Computed values

tetragonal La2SeS (P4/mmm) | r²SCAN | density of states within about 0.4 eV of the Fermi level 0.528 states/eV per atom | highest zone-centre vibration of the computed cell 226.6 cm⁻¹ | energy of mixing from LaS and LaSe in the Fm-3m structure 19.47 meV/atom
rhombohedral Be17Hf2 (R-3m), Zr_{Hf} defect, on 1 of 4 sublattice sites | GGA-PBEsol | density of states within about 0.4 eV of the Fermi level 0.159 states/eV per atom
monoclinic Ba2Ta2O7 (C2/m) | HSE06 | calculated smallest direct gap 5.760 eV
orthorhombic lithium manganese phosphate (LiMnPO4) (Cmcm), Cu_{Mn} defect, on 1 of 4 sublattice sites | GGA-PBEsol (remark: not the ground state) | net spin moment of the cell 14 μB | largest spin moment on one atom 4.126 μB